First-principles data

We ran r²SCAN+rVV10 on Ba<sub>La</sub> in LaPbO<sub>2</sub>Cl (P2<sub>1</sub>/m) (1 of 6 replaced) (remark: doubtful: it includes the strain energy of another functional's geometry) and found that its energy of substitution is 3.57 eV.

When S<sub>F</sub> (site 2 of 3) in FrY<sub>2</sub>F<sub>7</sub> (Cmmm) (1 of 21 replaced) is calculated with HSE06, the energy of substitution is 5.85 eV.

When Lu<sub>Hf</sub> in HfTaSe<sub>2</sub>Te<sub>2</sub> (P2/m) (1 of 4 replaced) is calculated with PBEsol (remark: doubtful: it includes the strain energy of another functional's geometry), the energy of substitution is -0.67 eV.

We ran r2SCAN on Mn<sub>Ir</sub> in IrCoPt (I4mm) (1 of 18 replaced) and found that its energy of substitution is -1.03 eV.

When Ta<sub>Ti</sub> in Ti<sub>3</sub>AlC (Pm-3m) (1 of 24 replaced) is calculated with BLYP (remark: doubtful: it includes the strain energy of another functional's geometry), the energy of substitution is 0.69 eV.

When Fe<sub>Si</sub> (9-fold site) in Pt<sub>2</sub>Si (P31m) (1 of 9 replaced) is calculated with PET-OMat-S (machine-learned potential), the energy of substitution is 2.12 eV.

We ran r²SCAN+rVV10 on Br<sub>Se</sub> (site 1 of 6) in Cd<sub>2</sub>Zn<sub>2</sub>Se<sub>3</sub>Te (Cm) (1 of 12 replaced) and found that its energy of substitution is 1.04 eV.

When Pb<sub>Ba</sub> in BaZrO<sub>3</sub> (Imma) (1 of 8 replaced) is calculated with PET-OMat-S (machine-learned potential) (remark: doubtful), the energy of substitution is 4.08 eV.

When Cd<sub>In</sub> in Rh<sub>2</sub>PtIn (I4/mmm) (1 of 8 replaced) is calculated with PET-MAD-S 1.6 (machine-learned potential), the energy of substitution is 0.76 eV.

When Pd substituting for Ti in HfTiO4 (Pnc2) (1 in 4) is calculated with PBEsol, the energy of substitution is 8.59 eV.

When Pt substituting for Ni (site 2 of 2) in Ni3V2O8 (Cmce) (1 in 6) is calculated with r²SCAN+rVV10, the energy of substitution is 3.80 eV.

When Pt<sub>Cu</sub> in Ag<sub>5</sub>Cu (Amm2) (1 of 6 replaced) is calculated with MACE-MPA-0 (machine-learned potential), the energy of substitution is -0.43 eV.